Simulation summary

DFT (PBEsol) predicts that a Mg₂GeSi₂O₈(001) slab in C2/m, no. 12 (22.9 Å thick film) has a surface energy of 1.6 J/m2.